With DFT (r2SCAN), we obtain for LaMgNF₂ (P4/mmm) a formation enthalpy of -2.80 eV per atom. With DFT (r2SCAN), we obtain for MnCoRhSb (F-43m) a formation enthalpy of -0.33 eV per atom. Calculations on NaSiBO₄ (Pca2₁) with DFT (r2SCAN) yield a formation enthalpy of -2.66 eV per atom. Calculations on the strontium magnesium beryllium arsenide Sr₇MgBe₁₃As₁₄ (P3) with DFT (r2SCAN) yield a formation enthalpy of -0.74 eV per atom.